Compound, Symmetry, System, Theory, Remark, Result
rock-salt CrC, -, +1.6% isotropic strain within the (110) plane, PET-OMat-S (machine-learned potential), -, E(ε) − E(0) 7.808 meV atom⁻¹; average in-plane stress (tensile positive) 8.862 GPa
Zn3CdSeTe3, Amm2, -0.5% isotropic strain within the (010) plane, LDA, -, E(ε) − E(0) 0.423 meV atom⁻¹; average in-plane stress (tensile positive) -0.508 GPa
PbSnSSe, R-3m, -2% biaxial strain in the (0001) plane, PET-MAD-S 1.6 (machine-learned potential), -, E(ε) − E(0) 4.431 meV atom⁻¹; average in-plane stress (tensile positive) -1.306 GPa
TiCsO6I, P312, -1% isotropic strain within the (0001) plane, r2SCAN, -, E(ε) − E(0) 2.368 meV atom⁻¹; average in-plane stress (tensile positive) -2.186 GPa
MoZnN2, P63/mmc, +1.5% isotropic strain within the (10-10) plane, AM05, -, E(ε) − E(0) 6.659 meV atom⁻¹; average in-plane stress (tensile positive) 7.440 GPa
CoLaH6, R-3m, "-1.5% biaxial strain in (0001), no Poisson relaxation", PET-OMat-S (machine-learned potential), -, E(ε) − E(0) 2.197 meV atom⁻¹; average in-plane stress (tensile positive) -2.828 GPa
B20 AlPt, P213, "[111] axis strained by +3.6%, remaining dimensions unchanged", MEAM (force field), -, E(ε) − E(0) 14.82 meV atom⁻¹; uniaxial stress σ (positive in tension) 8.368 GPa
ZrCs2Br5I, I4mm, -0.8% isotropic strain within the (100) plane, PBEsol, -, E(ε) − E(0) 0.321 meV atom⁻¹; average in-plane stress (tensile positive) -0.178 GPa
GaCu2Mg, P4/mmm, "+3.6% shear, axes [100] and [001]", SevenNet-l3i5 (machine-learned potential), -, E(ε) − E(0) 2.036 meV atom⁻¹; τ 1.280 GPa
ordered Sn0.25Si0.75, P-4m2, uniaxial [100] strain of -3%, LDA, -, E(ε) − E(0) 8.302 meV atom⁻¹; uniaxial stress σ (positive in tension) -3.637 GPa
TeS2, C2, "+3.6% biaxial strain in (100), no Poisson relaxation", r2SCAN+D3(BJ), -, E(ε) − E(0) 13.99 meV atom⁻¹; average in-plane stress (tensile positive) 2.245 GPa
TiAg4Te4, I-42m, -1.5% isotropic strain within the (110) plane, GAM, -, E(ε) − E(0) 2.463 meV atom⁻¹; average in-plane stress (tensile positive) -0.661 GPa
Al2Se5, I4/m, uniaxial [100] strain of +2%, PET-MAD-S 1.6 (machine-learned potential), -, E(ε) − E(0) 1.428 meV atom⁻¹; uniaxial stress σ (positive in tension) 0.908 GPa
Al2GaP3, Imm2, uniaxial [100] strain of +1%, PBEsol, -, E(ε) − E(0) 0.772 meV atom⁻¹; uniaxial stress σ (positive in tension) 1.252 GPa
GaS, R3m, +1.5% isotropic strain within the (0001) plane, PET-OMat-S+D3(BJ) (machine-learned potential), -, E(ε) − E(0) 4.019 meV atom⁻¹; average in-plane stress (tensile positive) 1.991 GPa
α-PbO, P4/nmm, -1.5% uniaxial strain along [001], r2SCAN+rVV10, "doubtful: the pseudopotential, basis or grid may have caused an error", E(ε) − E(0) 0.483 meV atom⁻¹; uniaxial stress σ (positive in tension) -0.289 GPa
Cu7Ge, Fm-3m, "+1.5% shear, axes [110] and [001]", PET-OMAD-S (machine-learned potential), -, E(ε) − E(0) 0.586 meV atom⁻¹; τ 1.064 GPa
Zn3CdMg2O6, P3m1, "+1.6% biaxial strain in (10-10), no Poisson relaxation", r2SCAN, -, E(ε) − E(0) 6.375 meV atom⁻¹; average in-plane stress (tensile positive) 6.082 GPa
Mo3S3Se2Te, P3m1, "+1.6% uniaxial strain along [1-100], other dimensions held", HSE06+D3(BJ), -, E(ε) − E(0) 3.217 meV atom⁻¹; uniaxial stress σ (positive in tension) 3.408 GPa
MgSc2Pd3, P4/mmm, +2.4% uniaxial strain along [110], mBEEF, -, E(ε) − E(0) 4.161 meV atom⁻¹; uniaxial stress σ (positive in tension) 3.209 GPa
MoNb4, I4/m, "+1% biaxial strain in (001), no Poisson relaxation", PET-OMAD-S (machine-learned potential), -, E(ε) − E(0) 3.926 meV atom⁻¹; average in-plane stress (tensile positive) 3.615 GPa
Al2GeS, I-42d, -1% isotropic strain within the (110) plane, r2SCAN, -, E(ε) − E(0) 2.070 meV atom⁻¹; average in-plane stress (tensile positive) -1.528 GPa
ordered GaSe0.75S0.25, P63mc, +2.4% isotropic strain within the (0001) plane, SevenNet-0+D3(BJ) (machine-learned potential), -, E(ε) − E(0) 7.964 meV atom⁻¹; average in-plane stress (tensile positive) 2.160 GPa
Pb3SnF4Br4, Cm, uniaxial [010] strain of -0.8%, optB88-vdW, "doubtful: the cells may differ in a second way, such as a distortion that only some of them made, so their differences needn't come from the stated change", E(ε) − E(0) 0.150 meV atom⁻¹; uniaxial stress σ (positive in tension) -0.389 GPa